{"formula": "gas-phase ion-pair formation e⁻ + Sn(tBu)(NMe2)2 → Sn(tBu)(NMe2)⁺ + NMe2⁻ + e⁻", "xc": "PBE0-D3(BJ)//ωB97X-D3(BJ)", "remark": "not checked against measurements", "minimum energy thermochemically required for the reaction at 0 K [eV]": 7.60}